Computed values

| crystal | case | functional | remark | momentum transfer cross-section σ<sub>mt</sub> at a collision energy of 100 eV [Å²] | momentum transfer cross-section σ<sub>mt</sub> at a collision energy of 300 eV [Å²] | momentum transfer cross-section σ<sub>mt</sub> at a collision energy of 1000 eV [Å²] | momentum transfer cross-section σ<sub>mt</sub> at a collision energy of 3000 eV [Å²] |
|---|---|---|---|---|---|---|---|
| Br–Cd pair (neutral atoms, isolated) | lowest state found, classical two-body scattering using the repulsive portion of V(R), COM collision energy | scalar-relativistic ωB97M-V | not checked against measurements | 4.74 | 3.03 | 1.71 | 0.888 |